Task: estimate the CCSD(T)//ωB97X-D3(BJ) result for the gas-phase abstraction pathway from Sn(CH3)4 + CH3 to Sn(CH2)(CH3)3 + CH4.
Answer: ΔH_r(T = 298 K) -8.7 kJ mol⁻¹